Simulation summary

HSE06 on r2SCAN geometries predicts that the O atom (of those within 4 Å) whose 1s level changes most at interstitial H (charge -1) in amorphous In-Ga oxide (In:Ga = 2:1) (remark: such values missed their lab check; a learned potential made the glass; some sites aren't minima in HSE06; some sites include a lasting rearrangement of the glass; most sites probably have a lower form) has a size of the quadrupole coupling C_Q of ¹⁷O (mean over 32 sites) of 4.11 MHz, a size of the quadrupole coupling C_Q of ¹⁷O (lowest of 32 sites) of 1.76 MHz, a size of the quadrupole coupling C_Q of ¹⁷O (highest of 32 sites) of 7.05 MHz, a scatter (1σ) of the size of the quadrupole coupling C_Q of ¹⁷O (over 32 sites) of 1.48 MHz, a size of the quadrupole coupling C_Q of ¹⁷O (mean over the 10 sites where it's bonded to 2 In and 1 Ga) of 4.91 MHz and a size of the quadrupole coupling C_Q of ¹⁷O (mean over the 3 sites where it's bonded to 2 In and 2 Ga) of 2.42 MHz.
r2SCAN+rVV10 gives a Cl atom (bonded to 2 Al of the surface) of reacted TaCl5 (split into Cl4Ta (on Al and N) and Cl (on Al)) on pristine AlN (10-10) facet (adsorbed at a surface density of 1.08 × 10¹⁴ per cm²) (remark: other products may be lower) a shortest bond length Cl-Al (to the surface) of 2.31 Å, a longest bond length Cl-Al (to the surface) of 2.56 Å and a height above the adsorbate-free surface's top heavy atom of 1.9 Å.
harmonic transition-state theory on rev-vdW-DF2 predicts that the reaction Ru(CH3)Cp(CO)2* → Ru(CH2)Cp(CO)2* + H* on Ru(0001) precovered with 1.9 (Cp) per nm² (supercell area of 1.59 nm²) (remark: this method missed its lab check on clean surfaces' barriers; may be too fast, as any rise to the separated fragments isn't counted) has a log10 of the forward rate constant in s⁻¹ (200 °C) of 8.2, a log10 of the forward rate constant in s⁻¹ (300 °C) of 9.0, a log10 of the forward rate constant in s⁻¹ (400 °C) of 9.6 and a log10 of the reaction probability per collision from the gas (300 °C, if the layer doesn't block it) of 0.0.
HSE06 on r2SCAN geometries predicts that an In atom (neighbours O at 2.01, 2.10, 2.15, 2.22 and 2.51 Å; nearest metal In at 3.15 Å; 2.44 Å from the defect) at an O vacancy (charge +2; the missing O was bonded to 3 In; nearest metals In at 2.1 Å, In at 2.2 Å, In at 2.4 Å, In at 2.8 Å and In at 3.3 Å) in amorphous In2O3 (remark: such values missed their lab check, which had only other elements; a learned potential made the glass) has a quadrupole coupling C_Q of ¹¹⁵In of -361 MHz and a field-gradient asymmetry η of 0.68.